compound; space group; system; theory; surface energy [J/m2]
monoclinic ordered GeSe₀.₂S₀.₈; P2₁/c, No. 14; (010) surface; r²SCAN+rVV10; 0.25